B3LYP-D4/C-PCM run on first transition state in the aqueous cleavage of the Si-O bond of Si-OH at a corner of the cage Si4O6, whose other corners bear H (a cluster model of SiO2) by water, 3 further explicit waters, in pure water, associative path; at this point: Si-O forms finished: d(Si–O) for the bond to the leaving group = 1.622 Å, magnitude of the imaginary vibrational frequency = 115 cm^-1, length of the forming Si–O bond = 2.321 Å, angle of the bond being formed to the leaving-group bond = 80 degrees
ωB97X-D3(BJ) run on the gas-phase protolysis SiH2I2 + CH3CH(CH3)OH → SiHI2OCH(CH3)2 + H2 finished: new Si–O bond length in the first product = 1.62 Å, Mayer bond order (MBO) of the newly formed Si–O bond in the first product = 1.28, charge on Si in the first product from Hirshfeld population analysis = 0.32 e, d(H–H) of the new bond in the second product = 0.76 Å, MBO of the newly formed H–H bond in the second product = 1.00
B3LYP-D4/C-PCM run on third intermediate (INT3) in the aqueous hydrolysis of the Si-O bond of Si(OSiH3)(OH)2-OSiH3, a cluster model of SiO2, 4 further explicit waters, in pure water, associative path; at this point: adduct finished: d(Si–O) for the bond to the leaving group = 2.043 Å
B3LYP-D4/C-PCM run on fourth transition state in the aqueous cleavage of the Si-O bond of SiF3-OAl(OH)2(H2O) (a cluster model of a silicate of Al) by HF, 3 further explicit waters, etchant at 1 mol/L, associative path; at this point: H transfer finished: d(Si–O) for the bond to the leaving group = 1.850 Å, magnitude of the imaginary vibrational frequency = 576 cm^-1
B3LYP-D4/C-PCM run on third intermediate in the aqueous cleavage of the Si-O bond of Si(OH)F2-OH by HF2⁻, 3 further explicit waters, etchant at 1 mol/L, associative path; at this point: adduct finished: d(Si–O) for the bond to the leaving group = 1.872 Å
B3LYP-D4/C-PCM run on third intermediate in the aqueous cleavage of the Si-O bond of SiF3-OAl(OH)2(H2O) (a cluster model of a silicate of Al) by HF with H3O⁺, 3 further explicit waters, etchant at 1 mol/L, its parts already together, associative path; at this point: adduct finished: d(Si–O) for the bond to the leaving group = 1.814 Å
B3LYP-D4/C-PCM run on second transition state in the aqueous cleavage of the Si-O bond of Si(OH)2F-OH by F⁻ with NH4⁺, 3 further explicit waters, etchant at 1 mol/L, its parts already together, associative path; at this point: 2 H transfers finished: d(Si–O) for the bond to the leaving group = 1.716 Å, magnitude of the imaginary vibrational frequency = 699 cm^-1
B3LYP-D4/C-PCM run on second transition state in the aqueous cleavage of the Si-O bond of Si(OSiH3)2(O⁻)-OSiH3 (a cluster model of SiO2 in an alkali) by HF2⁻, 3 further explicit waters, etchant at 1 mol/L, associative path; at this point: Si-O breaks (remark: continuum solvation is poor at so high a charge) finished: d(Si–O) for the bond to the leaving group = 2.419 Å, magnitude of the imaginary vibrational frequency = 161 cm^-1
B3LYP-D4/C-PCM run on the second transition state in the aqueous cleavage of the Si-O bond of Si(NH2)3-OSiH3 (a cluster model of silicon oxynitride) by water (helped by NH3), 3 further explicit waters, etchant at 1 mol/L, associative path; at this point: H transfer finished: d(Si–O) for the bond to the leaving group = 1.783 Å, magnitude of the imaginary vibrational frequency = 1023 cm^-1
B3LYP-D4/C-PCM run on first transition state in the aqueous cleavage of the Si-O bond of Si(NH2)(OH)2-OSiH3 (a cluster model of silicon oxynitride) by water (helped by NH3), 3 further explicit waters, etchant at 1 mol/L, associative path; at this point: Si-O forms and H transfer finished: d(Si–O) for the bond to the leaving group = 1.640 Å, magnitude of the imaginary vibrational frequency = 149 cm^-1, length of the forming Si–O bond = 2.261 Å, angle of the bond being formed to the leaving-group bond = 87 degrees
B3LYP-D4/C-PCM run on second transition state in the aqueous cleavage of the Si-O bond of Si(OH)3-OB(OH)2 (a cluster model of borosilicate glass) by HF2⁻ with NH4⁺, 3 further explicit waters, etchant at 1 mol/L, its parts already together, associative path; at this point: 2 H transfers finished: d(Si–O) for the bond to the leaving group = 1.859 Å, magnitude of the imaginary vibrational frequency = 625 cm^-1
B3LYP-D4/C-PCM run on first intermediate in the aqueous cleavage of the Si-O bond of Si(OH)3-OH by HF2⁻, 6 further explicit waters, etchant at 1 mol/L, associative path; at this point: adduct finished: d(Si–O) for the bond to the leaving group = 1.744 Å, Si-F bond length (entering group) = 1.759 Å, ∠(new ligand–central atom–leaving group) = 178 degrees
B3LYP-D4/C-PCM run on first transition state in the aqueous cleavage of the Si-O bond of SiF3-OGa(OH)2(H2O) (a cluster model of a silicate of Ga) by acid hydrolysis with H3O⁺, 3 further explicit waters, etchant at 1 mol/L, associative path; at this point: Si-O forms finished: d(Si–O) for the bond to the leaving group = 1.572 Å, magnitude of the imaginary vibrational frequency = 52 cm^-1, length of the forming Si–O bond = 2.526 Å, angle of the bond being formed to the leaving-group bond = 82 degrees
B3LYP-D4/C-PCM run on first transition state (TS1) in the aqueous reaction of H2O with SiH2(GeH3)-OH (SiGe model cluster, Si-O bond cleavage), 3 further explicit waters, in pure water, associative path; at this point: Si-O forms and 2 H transfers finished: d(Si–O) for the bond to the leaving group = 1.832 Å, magnitude of the imaginary vibrational frequency = 383 cm^-1, length of the forming Si–O bond = 1.863 Å, angle of the bond being formed to the leaving-group bond = 169 degrees
B3LYP-D4/C-PCM run on the first transition state in the aqueous cleavage of the Si-O bond of Si(OH)2-O in the ring Si(OH)2O(SiH2O)2 (a cluster model of strained SiO2) by water (helped by NH3), 3 further explicit waters, etchant at 1 mol/L, associative path; at this point: Si-O forms and H transfer finished: d(Si–O) for the bond to the leaving group = 1.664 Å, magnitude of the imaginary vibrational frequency = 60 cm^-1, length of the forming Si–O bond = 2.022 Å, angle of the bond being formed to the leaving-group bond = 82 degrees
B3LYP-D4/C-PCM run on intermediate in the aqueous cleavage of the Si-O bond of Si(OH)3-OH by OH⁻, 1 further explicit water, etchant at 1 mol/L, associative path; at this point: adduct finished: d(Si–O) for the bond to the leaving group = 1.781 Å
B3LYP-D4/C-PCM run on second transition state in the aqueous cleavage of the Si-O bond of Si(OSiH3)2(O⁻)-OSiH3 (a cluster model of SiO2 in an alkali) by acid hydrolysis with H3O⁺, 3 further explicit waters, etchant at 1 mol/L, associative path; at this point: H transfer finished: d(Si–O) for the bond to the leaving group = 1.760 Å, magnitude of the imaginary vibrational frequency = 443 cm^-1
B3LYP-D4/C-PCM run on intermediate in the aqueous cleavage of the Si-O bond of Si(CH2CH2CF3)(CH3)2-OSiH3 (a cluster model of a silylated oxide or low-k film) by acid hydrolysis with H3O⁺, 3 further explicit waters, etchant at 1 mol/L, associative path; at this point: adduct finished: d(Si–O) for the bond to the leaving group = 2.017 Å
B3LYP-D4/C-PCM run on third transition state in the aqueous cleavage of the Si-O bond of Si(OH)3-OB(OH)3⁻ (a cluster model of borosilicate glass) by HF2⁻ with NH4⁺, 3 further explicit waters, etchant at 1 mol/L, its parts already together, associative path; at this point: Si-O breaks finished: d(Si–O) for the bond to the leaving group = 2.579 Å, magnitude of the imaginary vibrational frequency = 118 cm^-1
B3LYP-D4/C-PCM run on second transition state of H2SO4-aided water attack on the SiO2 model cluster Si(OSiH3)3-OH in aqueous solution (Si–O cleavage pathway), 3 further explicit waters, etchant at 1 mol/L, its parts already together, associative path; at this point: Si-O breaks and H transfer finished: d(Si–O) for the bond to the leaving group = 2.273 Å, magnitude of the imaginary vibrational frequency = 130 cm^-1
B3LYP-D4/C-PCM run on the second transition state in the aqueous cleavage of the Si-O bond of SiF3-OSiH3 (a cluster model of SiO2) by acid hydrolysis with H3O⁺, 6 further explicit waters, etchant at 1 mol/L, associative path; at this point: H transfer finished: d(Si–O) for the bond to the leaving group = 1.640 Å, magnitude of the imaginary vibrational frequency = 268 cm^-1
B3LYP-D4/C-PCM run on SiF3-OSiH3 cluster model of SiO2 in the second intermediate state of silicon–oxygen bond scission by HF2⁻ in water, 1 further explicit water, etchant at 1 mol/L, associative path; at this point: adduct finished: d(Si–O) for the bond to the leaving group = 1.736 Å
B3LYP-D4/C-PCM run on first intermediate in the aqueous cleavage of the Si-O bond of SiF3-OGa(OH)2(H2O) (a cluster model of a silicate of Ga) by OH⁻, 3 further explicit waters, etchant at 1 mol/L, associative path; at this point: adduct finished: d(Si–O) for the bond to the leaving group = 1.602 Å
B3LYP-D4/C-PCM run on the intermediate in the aqueous cleavage of the Si-O bond of Si(OH)3-OSO2OH (a cluster model of SiO2 in sulfuric acid) by water (helped by NH3), 3 further explicit waters, etchant at 1 mol/L, associative path; at this point: adduct finished: d(Si–O) for the bond to the leaving group = 1.843 Å
B3LYP-D4/C-PCM run on first intermediate of hydrolysis of the Si-O bond of the SiO2 cluster model Si(OSiH3)(OH)2-OSiH3 in water, 6 further explicit waters, in pure water, associative path; at this point: adduct finished: d(Si–O) for the bond to the leaving group = 1.802 Å
B3LYP-D4/C-PCM run on first reaction intermediate formed when H3PO4 breaks the Si-O bond of Si(OH)2F-OSi(OH)3 (a model cluster for SiO2) in water, 4 further explicit waters, etchant at 1 mol/L, associative path; at this point: adduct finished: d(Si–O) for the bond to the leaving group = 1.652 Å
B3LYP-D4/C-PCM run on second transition state of Si-O bond breaking during aqueous etching of SiO2 with H3PO4 (modeled by the SiF3-OSiH3 cluster), 1 further explicit water, etchant at 1 mol/L, associative path; at this point: Si-O forms finished: d(Si–O) for the bond to the leaving group = 1.703 Å, magnitude of the imaginary vibrational frequency = 54 cm^-1, length of the forming Si–O bond = 2.422 Å, angle of the bond being formed to the leaving-group bond = 82 degrees
B3LYP-D4/C-PCM run on the first intermediate in the aqueous cleavage of the Si-O bond of Si(NH2)2(OH)-OSiH3 (a cluster model of silicon oxynitride) by HF with H3PO4, 3 further explicit waters, etchant at 1 mol/L, its parts already together, associative path; at this point: adduct finished: d(Si–O) for the bond to the leaving group = 1.650 Å, Si-F bond length (entering group) = 1.725 Å, ∠(new ligand–central atom–leaving group) = 93 degrees
B3LYP-D4/C-PCM run on second intermediate in the aqueous cleavage of the Si-O bond of Si(OH)3-OGe(OH)3 (a cluster model of SiGe's oxide) by HF2⁻ with NH4⁺, 3 further explicit waters, etchant at 1 mol/L, its parts already together, associative path; at this point: adduct finished: d(Si–O) for the bond to the leaving group = 1.912 Å, Si-F bond length (entering group) = 1.689 Å, ∠(new ligand–central atom–leaving group) = 178 degrees
B3LYP-D4/C-PCM run on first intermediate in the aqueous cleavage of the Si-O bond of SiF3-OSi(OH)3 (a cluster model of SiO2) by water (helped by acetic acid), 3 further explicit waters, etchant at 1 mol/L, associative path; at this point: adduct finished: d(Si–O) for the bond to the leaving group = 1.628 Å
B3LYP-D4/C-PCM run on third TS in breaking the Si-O bond of the SiO2 model cluster SiF3-OSiH3 with F⁻ ions in water, 6 further explicit waters, etchant at 1 mol/L, associative path; at this point: H transfer finished: d(Si–O) for the bond to the leaving group = 1.765 Å, magnitude of the imaginary vibrational frequency = 422 cm^-1